First-principles data

Q: What does r2SCAN give for HfTaNbC3 (space group P4mm)?
A: The density is 11.67 g/cm³, the mean distance to the nearest neighbour is 2.237 Å, the lattice constant a is 3.200 Å, the lattice constant c is 13.57 Å and the mean distance from the Hf site to its 6 nearest neighbours is 2.281 Å.

Task: estimate the r2SCAN-L result for InPtAl5 (space group P4/mmm).
Answer: density of states within about 0.2 eV of the Fermi level 0.400 states/eV per atom